When the (11-20) facet of Co2NiAl4 in R3m, #160 (4.1 Å film) is calculated with r2SCAN, the ⟨dNN⟩ is 2.425 Å, the film thickness measured between the outermost atomic centers is 3.004 Å and the minimum interatomic distance is 2.275 Å.
When the (010) facet of La3In2 in Immm, #71 (3.7 Å film) is calculated with r2SCAN, the ⟨dNN⟩ is 3.126 Å, the film thickness measured between the outermost atomic centers is 2.950 Å and the minimum interatomic distance is 2.950 Å.
We ran PBEsol on a film, in (100) orientation, of CrCo5 (about 7 Å thick ({110} on the underlying cubic axes), with Fe for the outermost Co) (remark: doubtful) and found that its ⟨dNN⟩ is 2.396 Å, its separation of the outermost nuclei along the surface normal is 6.084 Å and its separation between a replacement atom and the closest atom in the rest of the thin film is 2.401 Å.
When the (010) facet of Hf3Ni2Zn9 in Immm, #71 (9.1 Å film) is calculated with r2SCAN, the ⟨dNN⟩ is 2.530 Å, the film thickness measured between the outermost atomic centers is 8.438 Å and the minimum interatomic distance is 2.449 Å.
We ran r2SCAN on the (100) facet of YCo2Si2 in I4/mmm, #139 (11.5 Å film) and found that its ⟨dNN⟩ is 2.365 Å, its film thickness measured between the outermost atomic centers is 9.905 Å and its minimum interatomic distance is 2.177 Å.
When an ultrathin sheet of ZrPt4S5Se5 in Cm, #8 (1 layer) is calculated with r²SCAN+D3(BJ), the ⟨dNN⟩ is 2.448 Å, the separation of the outermost nuclei along the surface normal is 3.117 Å, the cell parameter a is 3.634 Å and the lattice parameter b is 30.70 Å.
We ran r2SCAN on the (11-20) facet of Sc4InGaN2 in P-6m2, #187 (6.4 Å film) and found that its ⟨dNN⟩ is 2.282 Å, its film thickness measured between the outermost atomic centers is 4.785 Å and its minimum interatomic distance is 2.050 Å.
We ran r2SCAN on the (110) facet of LaCoPdSb2 in P4/nmm, #129 (4.5 Å film) and found that its ⟨dNN⟩ is 2.629 Å, its film thickness measured between the outermost atomic centers is 3.382 Å and its minimum interatomic distance is 2.478 Å.
When the (110) facet of Y4CN in Imma, #74 (10.0 Å film) is calculated with r2SCAN, the ⟨dNN⟩ is 2.389 Å, the film thickness measured between the outermost atomic centers is 7.737 Å and the minimum interatomic distance is 2.345 Å.
We ran r2SCAN on the (10-10) facet of PdAuSb2 in P-3m1, #164 (3.7 Å film) and found that its ⟨dNN⟩ is 2.715 Å, its film thickness measured between the outermost atomic centers is 1.964 Å and its minimum interatomic distance is 2.689 Å.
We ran PBEsol on a film, in (010) orientation, of LaNi2Zn5 (about 7 Å thick (on the ordered crystal's own axes), with Cd for the outermost Zn) and found that its ⟨dNN⟩ is 2.518 Å, its separation of the outermost nuclei along the surface normal is 6.694 Å and its separation between a replacement atom and the closest atom in the rest of the thin film is 2.616 Å.
We ran PBEsol on a film, in (10-10) orientation, of Mg6La2Ge3 (about 7 Å thick (on the ordered crystal's own axes), with Pb for the outermost Ge) and found that its ⟨dNN⟩ is 2.889 Å, its separation of the outermost nuclei along the surface normal is 6.310 Å and its separation between a replacement atom and the closest atom in the rest of the thin film is 2.856 Å.
We ran r2SCAN on the (110) surface of Zr4Ru in I4/m (11.0 Å film) and found that its ⟨dNN⟩ is 2.774 Å, its film thickness measured between the outermost atomic centers is 9.326 Å and its minimum interatomic distance is 2.633 Å.
We ran r2SCAN on the (110) facet of MgAgBi in F-43m, #216 (16.4 Å film) and found that its ⟨dNN⟩ is 2.823 Å, its film thickness measured between the outermost atomic centers is 14.66 Å and its minimum interatomic distance is 2.674 Å.
When the (001) facet of Ta2W in I4/mmm, #139 (9.8 Å film) is calculated with r2SCAN, the ⟨dNN⟩ is 2.728 Å, the film thickness measured between the outermost atomic centers is 7.840 Å and the minimum interatomic distance is 2.699 Å.
When the (110) facet of Al2PSb in I-42d, #122 (8.2 Å film) is calculated with HSE06, the ⟨dNN⟩ is 2.418 Å, the film thickness measured between the outermost atomic centers is 6.782 Å and the minimum interatomic distance is 2.310 Å.
We ran r2SCAN on the (110) facet of Ni2MoGe3 in Pmc21, #26 (9.8 Å film) and found that its ⟨dNN⟩ is 2.354 Å, its film thickness measured between the outermost atomic centers is 10.04 Å and its minimum interatomic distance is 2.299 Å.
When the (110) facet of ScPtGaAl in Cmc21, #36 (11.5 Å film) is calculated with r2SCAN, the ⟨dNN⟩ is 2.571 Å, the film thickness measured between the outermost atomic centers is 10.37 Å and the minimum interatomic distance is 2.509 Å.
When the (101) facet of CuAl5 in P4/mmm, #123 (13.6 Å film) is calculated with r2SCAN, the ⟨dNN⟩ is 2.649 Å, the film thickness measured between the outermost atomic centers is 12.65 Å and the minimum interatomic distance is 2.488 Å.
When the (100) facet of Ba4ZnO in Cmcm, #63 (10.2 Å film) is calculated with r2SCAN, the ⟨dNN⟩ is 2.658 Å, the film thickness measured between the outermost atomic centers is 9.242 Å and the minimum interatomic distance is 2.431 Å.
We ran PBEsol on the (100) facet of MnCo in Pmma, #51 (9.7 Å film) and found that its ⟨dNN⟩ is 2.336 Å, its film thickness measured between the outermost atomic centers is 7.683 Å and its minimum interatomic distance is 2.293 Å.
We ran r2SCAN on the (100) surface of NbNi2Si2 in I4/mmm (3.6 Å film) and found that its ⟨dNN⟩ is 2.280 Å, its film thickness measured between the outermost atomic centers is 2.175 Å and its minimum interatomic distance is 2.209 Å.
We ran r2SCAN on the (11-20) facet of Y2HfN3 in P-3m1, #164 (10.0 Å film) and found that its ⟨dNN⟩ is 2.204 Å, its film thickness measured between the outermost atomic centers is 8.592 Å and its minimum interatomic distance is 2.067 Å.
When the (010) facet of Cs2Pb2STe2 in C2/m, #12 (7.9 Å film) is calculated with HSE06, the ⟨dNN⟩ is 2.953 Å, the film thickness measured between the outermost atomic centers is 5.563 Å and the minimum interatomic distance is 2.575 Å.